{"compound": "ordered Rb0.5K0.5ZnBr3", "space_group": "C2/c, no. 15", "method": "r2SCAN+rVV10", "Vzz at the Rb nucleus [×10²¹ V/m²]": -1.89, "quadrupole asymmetry parameter for rubidium": 0.26, "absolute value of eQV_zz/h at the rubidium nucleus [MHz]": 6.10, "highest ν_NQR(Rb) [MHz]": 3.08, "Vzz at the K nucleus [×10²¹ V/m²]": 1.90, "quadrupole asymmetry parameter for potassium": 0.74}
{"compound": "LaMg8Cu4", "space_group": "I4/mmm", "method": "DFT-r2SCAN", "Vzz at the La nucleus [×10²¹ V/m²]": 5.74, "quadrupole asymmetry parameter for lanthanum": 0.00, "absolute value of eQV_zz/h at the lanthanum nucleus [MHz]": 28.6, "highest ν_NQR(La) [MHz]": 6.13, "Vzz at the Cu nucleus [×10²¹ V/m²]": -2.29, "quadrupole asymmetry parameter for copper": 0.54}
{"compound": "CoAu2Zn5", "space_group": "I4/mmm", "method": "DFT-r2SCAN", "Vzz at the Co nucleus [×10²¹ V/m²]": 0.71, "quadrupole asymmetry parameter for cobalt": 0.55, "absolute value of eQV_zz/h at the cobalt nucleus [MHz]": 7.18, "highest ν_NQR(Co) [MHz]": 1.49}
{"compound": "Ca2Pd3AuAs4", "space_group": "P-4m2, no. 115", "method": "DFT-r2SCAN", "Vzz at the Ca nucleus [×10²¹ V/m²]": 0.35, "quadrupole asymmetry parameter for calcium": 0.62, "absolute value of eQV_zz/h at the calcium nucleus [MHz]": 0.348, "highest ν_NQR(Ca) [MHz]": 0.072}
{"compound": "SrFe(PO4)2", "space_group": "P-1, no. 2", "method": "r2SCAN+U", "Vzz at the Sr nucleus [×10²¹ V/m²]": 6.37, "quadrupole asymmetry parameter for strontium": 0.20, "absolute value of eQV_zz/h at the strontium nucleus [MHz]": 47.0, "highest ν_NQR(Sr) [MHz]": 7.80, "Vzz at the Fe nucleus [×10²¹ V/m²]": -5.56, "quadrupole asymmetry parameter for iron": 0.84}
{"compound": "ScFeCoSi2", "space_group": "I-4m2, no. 119", "method": "DFT-r2SCAN", "Vzz at the Sc nucleus [×10²¹ V/m²]": -2.19, "quadrupole asymmetry parameter for scandium": 0.00, "absolute value of eQV_zz/h at the scandium nucleus [MHz]": 11.6, "highest ν_NQR(Sc) [MHz]": 2.50, "Vzz at the Fe nucleus [×10²¹ V/m²]": 0.42, "quadrupole asymmetry parameter for iron": 0.00}
{"compound": "YSc2NiCu2Al3", "space_group": "Amm2", "method": "DFT-r2SCAN", "Vzz at the Ni nucleus [×10²¹ V/m²]": -2.24, "quadrupole asymmetry parameter for nickel": 0.32, "absolute value of eQV_zz/h at the nickel nucleus [MHz]": 8.78, "highest ν_NQR(Ni) [MHz]": 4.46, "Vzz at the Cu nucleus [×10²¹ V/m²]": 2.30, "quadrupole asymmetry parameter for copper": 0.16}
{"compound": "ordered Sr0.25Ca0.75Ge0.25Si0.75", "space_group": "Pmm2, no. 25", "method": "DFT-r2SCAN", "Vzz at the Sr nucleus [×10²¹ V/m²]": -1.43, "quadrupole asymmetry parameter for strontium": 0.64, "absolute value of eQV_zz/h at the strontium nucleus [MHz]": 10.5, "highest ν_NQR(Sr) [MHz]": 1.69, "Vzz at the Ge nucleus [×10²¹ V/m²]": -11.1, "quadrupole asymmetry parameter for germanium": 0.43}
{"compound": "TlScS2", "space_group": "P6_3/mmc, no. 194", "method": "DFT-r2SCAN", "Vzz at the S nucleus [×10²¹ V/m²]": 1.20, "quadrupole asymmetry parameter for sulfur": 0.00, "absolute value of eQV_zz/h at the sulfur nucleus [MHz]": 2.02, "highest ν_NQR(S) [MHz]": 1.01}
{"compound": "La2Fe2Ga2C", "space_group": "C2/m, no. 12", "method": "DFT-r2SCAN", "Vzz at the La nucleus [×10²¹ V/m²]": -3.96, "quadrupole asymmetry parameter for lanthanum": 0.65, "absolute value of eQV_zz/h at the lanthanum nucleus [MHz]": 19.7, "highest ν_NQR(La) [MHz]": 4.04, "Vzz at the Fe nucleus [×10²¹ V/m²]": -5.36, "quadrupole asymmetry parameter for iron": 0.56}
{"compound": "HfRu4Al3", "space_group": "Pmmm, no. 47", "method": "DFT-r2SCAN", "Vzz at the Hf nucleus [×10²¹ V/m²]": -6.05, "quadrupole asymmetry parameter for hafnium": 0.88, "absolute value of eQV_zz/h at the hafnium nucleus [MHz]": 493, "highest ν_NQR(Hf) [MHz]": 96.9}
{"compound": "AgVS2", "space_group": "P6_3/mmc, no. 194", "method": "DFT-r2SCAN", "Vzz at the S nucleus [×10²¹ V/m²]": 3.32, "quadrupole asymmetry parameter for sulfur": 0.12, "absolute value of eQV_zz/h at the sulfur nucleus [MHz]": 5.57, "highest ν_NQR(S) [MHz]": 2.79}
{"compound": "tetralithium diphosphate", "space_group": "C2/c, no. 15", "method": "DFT-r2SCAN", "Vzz at the P nucleus [×10²¹ V/m²]": 5.97, "quadrupole asymmetry parameter for phosphorus": 0.21}
{"compound": "zinc succinate", "space_group": "C2/c, no. 15", "method": "DFT-r2SCAN", "Vzz at the Zn nucleus [×10²¹ V/m²]": 1.38, "quadrupole asymmetry parameter for zinc": 0.75, "absolute value of eQV_zz/h at the zinc nucleus [MHz]": 4.08, "highest ν_NQR(Zn) [MHz]": 1.13}
{"compound": "Ac3MoO6Cl3", "space_group": "P6_3/m, no. 176", "method": "DFT-r2SCAN", "Vzz at the Ac nucleus [×10²¹ V/m²]": -8.64, "quadrupole asymmetry parameter for actinium": 0.66, "Vzz at the Mo nucleus [×10²¹ V/m²]": -18.6, "quadrupole asymmetry parameter for molybdenum": 0.00, "absolute value of eQV_zz/h at the molybdenum nucleus [MHz]": 9.90, "highest ν_NQR(Mo) [MHz]": 2.97}
{"compound": "YSb2", "space_group": "Cmce, no. 64", "method": "r2SCAN+rVV10", "Vzz at the Y nucleus [×10²¹ V/m²]": 2.14, "quadrupole asymmetry parameter for yttrium": 0.52}
{"compound": "LiFe6Ge4", "space_group": "R-3m, no. 166", "method": "DFT-r2SCAN", "Vzz at the Li nucleus [×10²¹ V/m²]": -0.02, "Vzz at the Fe nucleus [×10²¹ V/m²]": -6.05, "quadrupole asymmetry parameter for iron": 0.23}
{"compound": "BaCu5P3", "space_group": "Cmcm, no. 63", "method": "DFT-r2SCAN", "Vzz at the Ba nucleus [×10²¹ V/m²]": 3.75, "quadrupole asymmetry parameter for barium": 0.43, "absolute value of eQV_zz/h at the barium nucleus [MHz]": 21.4, "highest ν_NQR(Ba) [MHz]": 11.0}
{"compound": "WMoB", "space_group": "Fmmm, no. 69", "method": "DFT-r2SCAN", "Vzz at the B nucleus [×10²¹ V/m²]": 1.19, "quadrupole asymmetry parameter for boron": 0.09, "absolute value of eQV_zz/h at the boron nucleus [MHz]": 1.16, "highest ν_NQR(B) [MHz]": 0.582}
{"compound": "C5H12ClNO", "space_group": "P2_1/c, no. 14", "method": "r2SCAN+rVV10", "Vzz at the O nucleus [×10²¹ V/m²]": -12.2, "quadrupole asymmetry parameter for oxygen": 0.85, "absolute value of eQV_zz/h at the oxygen nucleus [MHz]": 7.57, "highest ν_NQR(O) [MHz]": 2.05, "Vzz at the N nucleus [×10²¹ V/m²]": -9.36, "quadrupole asymmetry parameter for nitrogen": 0.19}
{"compound": "BiSc5Se4", "space_group": "Immm, no. 71", "method": "DFT-r2SCAN", "Vzz at the Bi nucleus [×10²¹ V/m²]": -15.1, "quadrupole asymmetry parameter for bismuth": 0.36, "absolute value of eQV_zz/h at the bismuth nucleus [MHz]": 154, "highest ν_NQR(Bi) [MHz]": 25.3}
{"compound": "MnCu5Zn8", "space_group": "C2, no. 5", "method": "DFT-r2SCAN", "Vzz at the Mn nucleus [×10²¹ V/m²]": 6.61, "quadrupole asymmetry parameter for manganese": 0.21, "absolute value of eQV_zz/h at the manganese nucleus [MHz]": 52.7, "highest ν_NQR(Mn) [MHz]": 15.7}
{"compound": "CaYMg2", "space_group": "P4/mmm, no. 123", "method": "DFT-r2SCAN", "Vzz at the Ca nucleus [×10²¹ V/m²]": -0.88, "quadrupole asymmetry parameter for calcium": 0.00, "absolute value of eQV_zz/h at the calcium nucleus [MHz]": 0.873, "highest ν_NQR(Ca) [MHz]": 0.187, "Vzz at the Y nucleus [×10²¹ V/m²]": 3.69, "quadrupole asymmetry parameter for yttrium": 0.00}
{"compound": "KPb2YBr8", "space_group": "P2/m, no. 10", "method": "r2SCAN+rVV10", "Vzz at the Y nucleus [×10²¹ V/m²]": 1.66, "quadrupole asymmetry parameter for yttrium": 0.33}